## crystalline Re3Ni on an amorphous Al2O3 substrate, with 2 O/nm² at the interface
r2SCAN meta-GGA results
remark: a learned potential made the glass
work function of the metal surface exposed by separating the interface: 5.273 eV
work per unit area to separate the interface without relaxation: 1.824 J/m^2

## crystalline AlTi on amorphous HfSiO4 with 4.5 O/nm² between them
r2SCAN meta-GGA results
remark: a learned potential made the glass
work function of the metal surface exposed by separating the interface: 4.123 eV
work per unit area to separate the interface without relaxation: 1.965 J/m^2

## crystalline TaWC2 on an amorphous HfO2 substrate, with 7 O/nm² at the interface
r2SCAN meta-GGA results
remark: a learned potential made the glass
work function of the metal surface exposed by separating the interface: 5.476 eV

## crystalline W3HfN4 on an amorphous Al2O3 substrate, with 7 O/nm² at the interface
r2SCAN meta-GGA results
remark: a learned potential made the glass
work function of the metal surface exposed by separating the interface: 5.772 eV

## Ta3Mo on an amorphous HfO2 substrate
r2SCAN meta-GGA results
remark: a learned potential made the glass
work function of the metal surface exposed by separating the interface: 3.997 eV
work per unit area to separate the interface without relaxation: 3.109 J/m^2

## IrNb on an amorphous Al2O3 substrate
r2SCAN meta-GGA results
remark: a learned potential made the glass
work function of the metal surface exposed by separating the interface: 3.829 eV
work per unit area to separate the interface without relaxation: 2.783 J/m^2

## Sc3Si on an amorphous Al2O3 substrate
r2SCAN meta-GGA results
remark: a learned potential made the glass
work function of the metal surface exposed by separating the interface: 3.126 eV
work per unit area to separate the interface without relaxation: 3.696 J/m^2

## crystalline Ta3HfN4 on amorphous HfO2 with 4.5 O/nm² between them
r2SCAN meta-GGA results
remark: a learned potential made the glass
work function of the metal surface exposed by separating the interface: 5.776 eV

## IrSb on amorphous HfO2
r2SCAN meta-GGA results
remark: a learned potential made the glass
work function of the metal surface exposed by separating the interface: 4.454 eV
work per unit area to separate the interface without relaxation: 0.207 J/m^2

## largely disordered CdSc on an amorphous ZrO2 substrate, with 2 O/nm² at the interface
r2SCAN meta-GGA results
remark: a learned potential made the glass
work function of the metal surface exposed by separating the interface: 3.296 eV
work per unit area to separate the interface without relaxation: 4.658 J/m^2

## crystalline Cu3Pd on an amorphous Al2O3 substrate, with 4.5 O/nm² at the interface
r2SCAN meta-GGA results
remark: a learned potential made the glass
work function of the metal surface exposed by separating the interface: 5.961 eV
work per unit area to separate the interface without relaxation: 2.174 J/m^2

## crystalline Mo3Y on an amorphous ZrO2 substrate
r2SCAN meta-GGA results
remark: a learned potential made the glass
work function of the metal surface exposed by separating the interface: 3.208 eV
work per unit area to separate the interface without relaxation: 4.192 J/m^2